First-principles data

Within PBE+D3(BJ), HfPtSe4 (P2/m) (-1.2% biaxial strain in the (100) plane) is found to have a length of lattice vector a of 5.956 angstrom, a b-axis lattice constant of 3.696 angstrom, a lattice parameter c of 6.027 angstrom, a mass per unit volume of 8.635 g/cc, an average nearest-neighbor distance ⟨dNN⟩ of 2.571 angstrom and a shortest bond length from Se to its first coordination sphere of 2.540 angstrom.

Within GGA-PBEsol, SiGe (R3m) (+2.4% biaxial strain in the (0001) plane) is found to have a length of lattice vector a of 8.044 angstrom, a lattice parameter c of 9.537 angstrom, a mass per unit volume of 3.755 g/cc, an average nearest-neighbor distance ⟨dNN⟩ of 2.410 angstrom, a shortest bond length from Ge to its first coordination sphere of 2.411 angstrom and a longest Ge bond length in the first coordination shell of 2.482 angstrom.

ordered Hf0.25Ti0.75O2 (Immm, orthorhombic) ((001) biaxial strain, ε = +2.25%) was studied in GGA-PBEsol, where its length of lattice vector a equals 6.159 angstrom, its b-axis lattice constant equals 6.698 angstrom, its lattice parameter c equals 6.548 angstrom, its mass per unit volume equals 5.534 g/cc, its average nearest-neighbor distance ⟨dNN⟩ equals 1.981 angstrom and its shortest bond length from O to its first coordination sphere equals 1.966 angstrom.

Within r²SCAN, NiAs-type chromium(II) telluride (-1% [11-20] uniaxial strain) is found to have a length of lattice vector a of 4.135 angstrom, a lattice parameter c of 6.453 angstrom, a mass per unit volume of 6.292 g/cc, an average nearest-neighbor distance ⟨dNN⟩ of 2.867 angstrom, a shortest bond length from Te to its first coordination sphere of 2.867 angstrom and a longest Te bond length in the first coordination shell of 2.888 angstrom. Measurements on unstrained CrTe (NiAs type, P63/mmc) find a = 3.978, c = 6.228 Å (298 K).